Formula & Symmetry & Case & Method & Remark & Surface energy γ [J/m2] \\
\hline
Ga2GeTe & R3m & (11-20) surface, 8.3 Å film & r2SCAN+D3(BJ) & doubtful: it includes the strain energy of another functional's geometry & 0.64 \\